- InGaAlAs₃ (space group #44), -1% uniaxial deformation along [010]: PET-OMat-S (machine-learned potential) volume 25 Å³ per atom
- Sr4AuInN2 (space group Amm2), +3.6% uniaxial strain along [100]: SevenNet-l3i5 (machine-learned potential) energy relative to the unstrained cell 5.318 meV/atom, uniaxial stress, positive in tension 1.826 GPa
- Mg₃CdGe₄O₈ (space group #6): LDA calculated band gap 1.3 eV
- ReMoS2Se2, sheet: PBE density of states within about 0.2 eV of the Fermi level 0.451 states/eV per atom